Computed values

LiNa$_{2}$F$_{3}$ (P$\bar{3}$m1), -1% biaxial strain in the (0001) plane; RPBE; energy relative to the unstrained cell: 0.797 meV/atom; mean in-plane stress, positive in tension: -0.982 GPa
CsBr (P6$_{3}$/mmc); DFT-PBE; shear modulus (Hill average): 2.07 GPa; Young's modulus (Hill average): 5.72 GPa; energy relative to the CsCl type structure: -1.30 meV/atom; Poisson's ratio (Hill average): 0.382; vs experiment: CsBr (CsCl structure, Pm-3m): shear modulus = 8.84 GPa (293 K, Hill average of single-crystal constants, ultrasonic pulse); CsBr (cubic, Pm-3m): Young's modulus = 23 GPa (293 K, polycrystalline average calculated from single-crystal elastic data); CsBr (phase not stated): Poisson's ratio = 0.256 (polycrystal, 80 K, Hill average computed from single-crystal elastic constants)